When the gas-phase dissociative ionization e⁻ + WCl4(OiPr)2 → WCl3(OiPr)2⁺ + Cl + 2 e⁻ is calculated with B2GP-PLYP-D3(BJ)//ωB97X-D3(BJ) (remark: not checked against measurements), the 0 K thermochemical limit for the reaction is 9.71 eV.
When the gas-phase dissociative electron attachment e⁻ + Co(tBu-dad)2 → Co(tBu-dad)⁻ + tBu-dad (tBu-dad: 1,4-di-tert-butyl-1,4-diazabutadiene) is calculated with r2SCAN-D4//ωB97X-D3(BJ) (remark: not checked against measurements; a ground state's spin is unsure), the 0 K thermochemical limit for the reaction is 2.61 eV.
When the gas-phase dissociative ionization e⁻ + P(NMe2)3 → P(NMe2)2⁺ + NMe2 + 2 e⁻ is calculated with CCSD(T)//ωB97X-D3(BJ) (remark: not checked against measurements), the 0 K thermochemical limit for the reaction is 8.44 eV.
We ran r2SCAN-D4//ωB97X-D3(BJ) on electron-impact ion-pair formation from gas-phase SeCl(NiPr2) giving Se(NiPr2)⁺ and Cl⁻ (remark: not checked against measurements) and found that its 0 K thermochemical limit for the reaction is 6.26 eV.
We ran B2GP-PLYP-D3(BJ)//ωB97X-D3(BJ) on the gas-phase ion-pair formation e⁻ + Zr(NMe2) → Zr⁻ + NMe2⁺ (rearranged) + e⁻ (remark: not checked against measurements; a ground state's spin is unsure; an atom's spin-orbit lowering may be too small) and found that its 0 K thermochemical limit for the reaction is 9.08 eV.
When the gas-phase dissociative electron attachment e⁻ + NbCl5(NCMe) → NbCl4(NCMe)⁻ (rearranged) + Cl (NCMe: acetonitrile) is calculated with PBE0-D3(BJ)//ωB97X-D3(BJ) (remark: not checked against measurements; a ground state's spin is unsure), the 0 K thermochemical limit for the reaction is 0.34 eV.
When electron-impact ion-pair formation from gas-phase Co(CO)2(NO)(PH3) producing Co(CO)2(NO)⁻ and PH3⁺ is calculated with CCSD(T)//ωB97X-D3(BJ) (remark: not checked against measurements; some of this molecule's thresholds have a large triples correction), the 0 K thermochemical limit for the reaction is 9.53 eV.
We ran ωB97M-V//ωB97X-D3(BJ) on the gas-phase dissociative ionization e⁻ + AlH(SMe) → AlH + SMe⁺ (rearranged) + 2 e⁻ (remark: not checked against measurements) and found that its 0 K thermochemical limit for the reaction is 10.09 eV.
We ran PBE0-D3(BJ)//ωB97X-D3(BJ) on the gas-phase dissociative ionization e⁻ + Mg(OH)(Me-amd) → Mg(Me-amd) + OH⁺ + 2 e⁻ (Me-amd: N,N'-dimethylacetamidinato) (remark: not checked against measurements) and found that its 0 K thermochemical limit for the reaction is 17.61 eV.
When the gas-phase dissociative electron attachment e⁻ + Ga(SMe)3 → Ga(SMe)2 + SMe⁻ is calculated with CCSD(T)//ωB97X-D3(BJ) (remark: not checked against measurements), the 0 K thermochemical limit for the reaction is 1.61 eV.
When the gas-phase dissociative ionization e⁻ + Sc(NHMe)3 → Sc(NHMe)2⁺ + NHMe + 2 e⁻ is calculated with r2SCAN-D4//ωB97X-D3(BJ) (remark: not checked against measurements), the 0 K thermochemical limit for the reaction is 9.18 eV.
When the gas-phase ion-pair formation e⁻ + Ga(OH)(Me-amd)2 → Ga(OH)(Me-amd)⁺ + Me-amd⁻ + e⁻ (Me-amd: N,N'-dimethylacetamidinato) is calculated with ωB97M-V//ωB97X-D3(BJ) (remark: not checked against measurements), the 0 K thermochemical limit for the reaction is 7.74 eV.
We ran CCSD(T)//ωB97X-D3(BJ) on dissociative electron capture by gaseous Fe(CO)3(NH3) to form the Fe(CO)3⁻ anion and neutral NH3 (remark: not checked against measurements; some of this molecule's thresholds have a large triples correction; spin-contaminated; a ground state's spin is unsure) and found that its 0 K thermochemical limit for the reaction is -0.34 eV.
We ran CCSD(T)//ωB97X-D3(BJ) on the gas-phase ion-pair formation e⁻ + Y(SMe)3 → Y(SMe)2⁺ + SMe⁻ + e⁻ (remark: not checked against measurements) and found that its 0 K thermochemical limit for the reaction is 7.89 eV.
When the gas-phase dissociative electron attachment e⁻ + AsH(NEtMe)2 → AsH(NEtMe)⁻ + NEtMe is calculated with PBE0-D3(BJ)//ωB97X-D3(BJ) (remark: not checked against measurements), the 0 K thermochemical limit for the reaction is 1.30 eV.
We ran B2GP-PLYP-D3(BJ)//ωB97X-D3(BJ) on the gas-phase dissociative ionization e⁻ + RhCp(vtms) → Rh(vtms)⁺ (rearranged) + Cp + 2 e⁻ (vtms: vinyltrimethylsilane) (remark: not checked against measurements) and found that its 0 K thermochemical limit for the reaction is 9.92 eV.
When the gas-phase dissociative ionization e⁻ + SiCl(NMe2) → SiCl + NMe2⁺ (rearranged) + 2 e⁻ is calculated with ωB97M-V//ωB97X-D3(BJ) (remark: not checked against measurements), the 0 K thermochemical limit for the reaction is 9.83 eV.
When the gas-phase dissociative electron attachment e⁻ + CoCp(SMe2) → Co(SMe2) + Cp⁻ is calculated with r2SCAN-D4//ωB97X-D3(BJ) (remark: not checked against measurements; a ground state's spin is unsure), the 0 K thermochemical limit for the reaction is 2.18 eV.
We ran ωB97M-V//ωB97X-D3(BJ) on the gas-phase dissociative electron attachment e⁻ + Ni(Me-amd)2 → Ni(Me-amd) + Me-amd⁻ (Me-amd: N,N'-dimethylacetamidinato) (remark: not checked against measurements) and found that its 0 K thermochemical limit for the reaction is 1.92 eV.
We ran B2GP-PLYP-D3(BJ)//ωB97X-D3(BJ) on the gas-phase dissociative electron attachment e⁻ + Ti(NHtBu)(OMe)3 → Ti(NHtBu)(OMe)2⁻ + OCH3 (remark: not checked against measurements; a ground state's spin is unsure) and found that its 0 K thermochemical limit for the reaction is 4.30 eV.
We ran CCSD(T)//ωB97X-D3(BJ) on the gas-phase dissociative ionization e⁻ + AlMe2(OCH2CF3) → AlMe(OCH2CF3)⁺ (rearranged) + CH3 + 2 e⁻ (remark: not checked against measurements) and found that its 0 K thermochemical limit for the reaction is 9.65 eV.
We ran CCSD(T)//ωB97X-D3(BJ) on the gas-phase dissociative ionization e⁻ + TeMePh → TePh⁺ + CH3 + 2 e⁻ (remark: not checked against measurements) and found that its 0 K thermochemical limit for the reaction is 10.13 eV.
We ran CCSD(T)//ωB97X-D3(BJ) on the gas-phase dissociative electron attachment e⁻ + WO2H(OiPr) → WO2(OiPr)⁻ + H (remark: not checked against measurements; some of this molecule's thresholds have a large triples correction) and found that its 0 K thermochemical limit for the reaction is 1.37 eV.
We ran CCSD(T)//ωB97X-D3(BJ) on the gas-phase dissociative ionization e⁻ + GeMe3(NMe2) → GeMe3 + NMe2⁺ (rearranged) + 2 e⁻ (remark: not checked against measurements) and found that its 0 K thermochemical limit for the reaction is 9.10 eV.